Crystal; Case; Theory; Remark; Result
reaction Ru(PhEt)(chd)* + O* → Ru(chd)* + cyclo[C(CH2CH3)CH(O)CHCHCHCH]* on Ru(10-11); PhEt: ethylbenzene, chd: 1,3-cyclohexadiene; harmonic transition-state theory on r²SCAN+rVV10//rev-vdW-DF2; "the same calculation in rev-vdW-DF2 missed its lab check on barriers; an adsorbed state has a lower form, perhaps behind a barrier; a lower path, on which other bonds change too, may exist; only an estimate, as no saddle converged"; "log10 of the forward rate constant in s⁻¹ at 200 °C, per site at unit coverages -2.5; log10 of the forward rate constant in s⁻¹ at 300 °C, per site at unit coverages 0.3; log10 of the forward rate constant in s⁻¹ at 400 °C, per site at unit coverages 2.3"
CH2CHCH(CH2)O* + O* → CH2CCH(CH2)O* + OH* on Ir(100); -; harmonic transition-state theory on rev-vdW-DF2; this method missed its lab check on barriers; "log10 of the forward rate constant in s⁻¹ at 200 °C, per site at unit coverages 2.3; log10 of the forward rate constant in s⁻¹ at 300 °C, per site at unit coverages 4.2; log10 of the forward rate constant in s⁻¹ at 400 °C, per site at unit coverages 5.5; log10 of the reverse rate constant in s⁻¹ at 300 °C, per site at unit coverages 2.8"
Co(N,N'-dimethylacetamidinato)* → Co* + N,N'-dimethylacetamidinate* on the CoSi2 (110) surface with an Co/Si termination; Me-amd: N,N'-dimethylacetamidinate; harmonic transition-state theory on r²SCAN+rVV10//rev-vdW-DF2; the same calculation in rev-vdW-DF2 missed its lab check on barriers; "log10 of the rate constant of the forward reaction in s⁻¹ at 200 °C 7.8; log10 of the rate constant of the forward reaction in s⁻¹ at 300 °C 8.6; log10 of the rate constant of the forward reaction in s⁻¹ at 400 °C 9.2; log10 of the reverse rate constant in s⁻¹ at 300 °C, per site at unit coverages 4.5"
elementary step MoO2I2* → MoOI2* + O* on H-covered Mo(321) with 10.8 preadsorbed H atoms per nm²; slab cell with a surface area of 1.11 nm²; harmonic transition-state theory on optB88-vdW//rev-vdW-DF2; "the same calculation in rev-vdW-DF2 missed its lab check on clean surfaces' barriers; the layer rearranges into a higher form than its reference, and a lower one may exist; it may split as it lands; may be too fast, as any rise to the separated fragments isn't counted"; "log10 of the rate constant of the forward reaction in s⁻¹ at 200 °C 6.8; log10 of the rate constant of the forward reaction in s⁻¹ at 300 °C 8.0; log10 of the rate constant of the forward reaction in s⁻¹ at 400 °C 8.8"
elementary step CH2C(OH)CHCO* + * → CH2C(O)CHCO* + H* on Rh(100); -; harmonic transition-state theory on r²SCAN+rVV10//rev-vdW-DF2; the same calculation in rev-vdW-DF2 missed its lab check on barriers; "log10 of the rate constant of the forward reaction in s⁻¹ at 200 °C 9.2; log10 of the rate constant of the forward reaction in s⁻¹ at 300 °C 9.9; log10 of the rate constant of the forward reaction in s⁻¹ at 400 °C 10.3; log10 of the reverse rate constant in s⁻¹ at 300 °C, per site at unit coverages 2.7; log10 γ at 300 °C, γ = reaction probability per gas-surface collision 0.0"
reaction AlH3(N(CH3)3)* → AlH3* + N(CH3)3* on Al/Ni-terminated NiAl(110) precovered with 2.4 dmap per nm²; 1.64 nm² cell, dmap: 1-dimethylamino-2-propoxide; harmonic transition-state theory on rev-vdW-DF2; "this method missed its lab check on clean surfaces' barriers; the layer has a lower arrangement that the search missed; the barrier may be far too high, as the path may not begin at the reactant's lowest pose; may be too fast, as any rise to the separated fragments isn't counted"; "log10 of the rate constant of the forward reaction in s⁻¹ at 200 °C 3.6; log10 of the rate constant of the forward reaction in s⁻¹ at 300 °C 5.2; log10 of the rate constant of the forward reaction in s⁻¹ at 400 °C 6.3"
cleavage of CO2* into CO* + O* on a D0₂₃ ZrAl3(110) slab terminated by Al; -; harmonic transition-state theory on r²SCAN+rVV10//rev-vdW-DF2; the same calculation in rev-vdW-DF2 missed its lab check on barriers; "log10 of the rate constant of the forward reaction in s⁻¹ at 200 °C 11.2; log10 of the rate constant of the forward reaction in s⁻¹ at 300 °C 11.5; log10 of the rate constant of the forward reaction in s⁻¹ at 400 °C 11.7; log10 of the reverse rate constant in s⁻¹ at 300 °C, per site at unit coverages 0.2; log10 γ at 300 °C, γ = reaction probability per gas-surface collision 0.0"
H* + SiBr* → Si* + HBr* on W(110); -; harmonic transition-state theory on optB88-vdW//rev-vdW-DF2; "the same calculation in rev-vdW-DF2 missed its lab check on barriers; only an estimate, as no saddle converged"; "log10 of the forward rate constant in s⁻¹ at 200 °C, per site at unit coverages -9.7; log10 of the forward rate constant in s⁻¹ at 300 °C, per site at unit coverages -5.6; log10 of the forward rate constant in s⁻¹ at 400 °C, per site at unit coverages -2.7; log10 of the reverse rate constant in s⁻¹ at 300 °C, per site at unit coverages 7.7"
AlH(N(CH3)2)* → AlH* + N(CH3)2* on the Al-terminated Ni2Al3(10-11) surface; -; harmonic transition-state theory on RPBE//rev-vdW-DF2; -; "log10 of the rate constant of the forward reaction in s⁻¹ at 200 °C 6.9; log10 of the rate constant of the forward reaction in s⁻¹ at 300 °C 8.0; log10 of the rate constant of the forward reaction in s⁻¹ at 400 °C 8.8; log10 of the reverse rate constant in s⁻¹ at 300 °C, per site at unit coverages 4.9"
adsorbed Al(C2H5)Cl2 → adsorbed Al(C2H5)Cl + adsorbed Cl on θ-CuAl2(101) with Al/Cu termination; -; harmonic transition-state theory on r²SCAN+rVV10//rev-vdW-DF2; the same calculation in rev-vdW-DF2 missed its lab check on barriers; "log10 of the rate constant of the forward reaction in s⁻¹ at 200 °C 12.4; log10 of the rate constant of the forward reaction in s⁻¹ at 300 °C 12.4; log10 of the rate constant of the forward reaction in s⁻¹ at 400 °C 12.5; log10 of the reverse rate constant in s⁻¹ at 300 °C, per site at unit coverages 12.3; log10 γ at 300 °C, γ = reaction probability per gas-surface collision 0.0"
dissociation of adsorbed Al(CH3)2Cl into adsorbed Al(CH3)Cl and CH3 on Al-terminated RuAl(100) with 13.0 preadsorbed F atoms per nm²; slab cell with a surface area of 1.07 nm²; harmonic transition-state theory on rev-vdW-DF2; "this method missed its lab check on clean surfaces' barriers; the surface itself rearranges; the layer rearranges into a higher form than its reference, and a lower one may exist; an adsorbed state may be short-lived; the barrier may be too high, as the path starts above the reactants' lowest state; may be too fast, as any rise to the separated fragments isn't counted"; "log10 of the rate constant of the forward reaction in s⁻¹ at 200 °C 2.7; log10 of the rate constant of the forward reaction in s⁻¹ at 300 °C 4.3; log10 of the rate constant of the forward reaction in s⁻¹ at 400 °C 5.4"
Pt(C2H4)F5(ads) → PtF5(ads) + C2H4(ads) on Pt(111); -; harmonic transition-state theory on rev-vdW-DF2; this method missed its lab check on barriers; "log10 of the rate constant of the forward reaction in s⁻¹ at 200 °C 0.6; log10 of the rate constant of the forward reaction in s⁻¹ at 300 °C 3.2; log10 of the rate constant of the forward reaction in s⁻¹ at 400 °C 5.0; log10 of the reverse rate constant in s⁻¹ at 300 °C, per site at unit coverages -0.7"